substitutional aluminum on an tantalum site in a-Ta50C25N25 (mean over sites) was studied in RPBE on r2SCAN geometries (remark: not checked against measurements; a learned potential made the glass; some hops end in hardly any well; only 1 site gave a value; sites were chosen for an easy hop of the host's atom), where its vacancy-hop activation energy relative to Ta self-diffusion (migration barrier difference minus binding energy) equals -1.76 eV.